DFT results

* wurtzite AlN (P63mc), H migration by the interstitial mechanism, path: the lowest for long-range travel within one plane, charge +1: r2SCAN meta-GGA (remark: a rival form or path lies close; not checked against measurements) lowest principal value of the saddle's elastic dipole less the ground state's orientation average (positive if it expands the crystal) -11.6 eV, middle principal value of the saddle's elastic dipole less the ground state's orientation average (positive if it expands the crystal) -2.6 eV, highest principal value of the saddle's elastic dipole less the ground state's orientation average (positive if it expands the crystal) -1.2 eV
* 4H-silicon carbide, Au_i diffusion, path: the lowest for long-range travel within one plane, charge +1: GGA-PBEsol (remark: a rival form or path lies close; not checked against measurements) lowest principal value of the saddle's elastic dipole less the ground state's orientation average (positive if it expands the crystal) -6.3 eV, middle principal value of the saddle's elastic dipole less the ground state's orientation average (positive if it expands the crystal) 0.1 eV, highest principal value of the saddle's elastic dipole less the ground state's orientation average (positive if it expands the crystal) 17.9 eV
* rutile SnO2 (P42/mnm), Ti migration by the vacancy mechanism, path: the lowest for long-range travel along one line, on Sn's site, paired with a vacancy of Sn, charge -4: GGA-PBEsol (remark: not checked against measurements) lowest principal value of the saddle's elastic dipole less the ground state's orientation average (positive if it expands the crystal) -10.7 eV, middle principal value of the saddle's elastic dipole less the ground state's orientation average (positive if it expands the crystal) -6.1 eV, highest principal value of the saddle's elastic dipole less the ground state's orientation average (positive if it expands the crystal) 14.0 eV
* disilicon dinitride oxide (Si2N2O) (No. 36), Zn_i diffusion, path: the lowest for long-range travel along one line, charge 0: HSE06 hybrid DFT (remark: not checked against measurements) lowest principal value of the saddle's elastic dipole less the ground state's orientation average (positive if it expands the crystal) -3.4 eV, middle principal value of the saddle's elastic dipole less the ground state's orientation average (positive if it expands the crystal) 1.0 eV, highest principal value of the saddle's elastic dipole less the ground state's orientation average (positive if it expands the crystal) 4.7 eV
* wurtzite GaN (P63mc), H migration by the interstitial mechanism, path: the lowest for long-range travel within one plane, charge +1: HSE06 hybrid DFT (remark: a rival form or path lies close; not checked against measurements) lowest principal value of the saddle's elastic dipole less the ground state's orientation average (positive if it expands the crystal) -11.4 eV, middle principal value of the saddle's elastic dipole less the ground state's orientation average (positive if it expands the crystal) -5.0 eV, highest principal value of the saddle's elastic dipole less the ground state's orientation average (positive if it expands the crystal) -0.2 eV
* A-lanthanum(III) oxide, Hf_i diffusion, path: the lowest for long-range travel within one plane, charge +4: GGA-PBEsol (remark: not checked against measurements) lowest principal value of the saddle's elastic dipole less the ground state's orientation average (positive if it expands the crystal) -1.2 eV, middle principal value of the saddle's elastic dipole less the ground state's orientation average (positive if it expands the crystal) 6.7 eV, highest principal value of the saddle's elastic dipole less the ground state's orientation average (positive if it expands the crystal) 7.6 eV
* θ-aluminium oxide, As_i diffusion, path: the lowest for long-range travel along one line, charge -1: GGA-PBEsol (remark: a rival form or path lies close; not checked against measurements) lowest principal value of the saddle's elastic dipole less the ground state's orientation average (positive if it expands the crystal) -14.6 eV, middle principal value of the saddle's elastic dipole less the ground state's orientation average (positive if it expands the crystal) -6.4 eV, highest principal value of the saddle's elastic dipole less the ground state's orientation average (positive if it expands the crystal) 7.3 eV
* baddeleyite-type hafnium dioxide, Zr_i diffusion, path: the lowest for long-range travel along one line, charge +4: HSE06 hybrid DFT (remark: a rival form or path lies close; not checked against measurements) lowest principal value of the saddle's elastic dipole less the ground state's orientation average (positive if it expands the crystal) -5.5 eV, middle principal value of the saddle's elastic dipole less the ground state's orientation average (positive if it expands the crystal) 7.2 eV, highest principal value of the saddle's elastic dipole less the ground state's orientation average (positive if it expands the crystal) 14.0 eV
* bcc niobium metal, V_Nb-mediated Pt_Nb diffusion, path: the lowest for long-range travel: GGA-PBEsol (remark: an unconfirmed saddle; this method missed its lab check) lowest principal value of the saddle's elastic dipole less the ground state's orientation average (positive if it expands the crystal) -2.6 eV, middle principal value of the saddle's elastic dipole less the ground state's orientation average (positive if it expands the crystal) 2.8 eV, highest principal value of the saddle's elastic dipole less the ground state's orientation average (positive if it expands the crystal) 2.8 eV
* osbornite (titanium mononitride), V_Ti-mediated Au_Ti diffusion, path: the lowest for long-range travel: RPBE (remark: not checked against measurements) lowest principal value of the saddle's elastic dipole less the ground state's orientation average (positive if it expands the crystal) -1.0 eV, middle principal value of the saddle's elastic dipole less the ground state's orientation average (positive if it expands the crystal) 7.9 eV, highest principal value of the saddle's elastic dipole less the ground state's orientation average (positive if it expands the crystal) 20.8 eV
* diamond (carbon), H_i diffusion, path: the lowest for long-range travel, charge +1: r2SCAN meta-GGA (remark: this method missed its lab check) lowest principal value of the saddle's elastic dipole less the ground state's orientation average (positive if it expands the crystal) -5.5 eV, middle principal value of the saddle's elastic dipole less the ground state's orientation average (positive if it expands the crystal) -3.1 eV, highest principal value of the saddle's elastic dipole less the ground state's orientation average (positive if it expands the crystal) -0.9 eV
* rock-salt magnesia, Ag_i diffusion, path: the lowest for long-range travel, charge +1: r2SCAN meta-GGA (remark: a rival form or path lies close; not checked against measurements) lowest principal value of the saddle's elastic dipole less the ground state's orientation average (positive if it expands the crystal) -18.1 eV, middle principal value of the saddle's elastic dipole less the ground state's orientation average (positive if it expands the crystal) 6.8 eV, highest principal value of the saddle's elastic dipole less the ground state's orientation average (positive if it expands the crystal) 11.4 eV